At the PBEsol level, perovskite (SrTiO3)_8 containing 4 substitutional Ca at Sr positions (one quasi-random cell, (110) film at 0% biaxial strain, space group Pm) (remark: not checked against measurements; for one orientation of the dopants) shows a lowest zone-center optical phonon (40-atom cell, no LO-TO splitting) of 40 cm-1 and a highest zone-center optical phonon (40-atom cell, no LO-TO splitting) of 811 cm-1.

At the HSE06 on r2SCAN geometries level, a Ga atom (bonded to 6 O; 3.77 Å from the defect) at interstitial H (charge -1; as H on metal; nearest metals Ga at 1.6 Å, Ga at 2.1 Å, Ga at 2.8 Å, Ga at 2.8 Å and Ga at 3.5 Å) in amorphous Ga2O3 (a-Ga2O3) (remark: such values missed their lab check; a learned potential made the glass; usually not the lowest form at this charge; the sign means little, as η is near 1) shows a quadrupole coupling C_Q of ⁷¹Ga of -18.8 MHz.

According to optB86b-vdW on r2SCAN geometries, La on Ti's site in TiAl3 (space group I4/mmm) (remark: not checked against measurements) has a solution energy (against bulk La and bulk Ti) of 2.44 eV.

At the PBEsol on rescaled r2SCAN geometries level, a free-standing 0.59 nm thick (001) film of NbAs (space group I41md) (4 atomic layers, unlike faces with the top one Nb-terminated, 300 K, current along the more conductive in-plane <100> axis) (remark: not checked against measurements) shows a ballistic conductance per width of 4.73 G₀/nm, a ballistic conductance per cross-sectional area of 0.627 ×10¹⁵ S/m², a ratio to the bulk's ballistic conductance per area of 11.5, a ratio to the bulk's conductivity (at the same constant relaxation time) of 7.35 and a share of the ballistic conductance in the majority spin channel of 54 %.